monoclinic TiS3 (space group P21/m, monoclinic), lithium substitutional on sulfur (site 3 of 3), 1 in 24
functional: GGA-PBEsol
remark: doubtful
net spin magnetisation per cell: 0.000 Bohr magnetons
maximum site-projected spin moment: 0.000 Bohr magnetons

SiAsS, neutral arsenic-site vacancy in a sheet, 36-atom cell
functional: GGA-PBEsol
remark: doubtful: the moment doesn't fit the electron count, so bands are partly filled on this k-mesh
net spin magnetisation per cell: 0.500 Bohr magnetons
maximum site-projected spin moment: 0.036 Bohr magnetons